Calculated properties

compound, space group, functional, remark, formation energy [eV/atom]
cubic Ga₆NiLa₂, Fm-3m, DFT (LDA), doubtful: it includes the strain energy of another functional's geometry, -0.59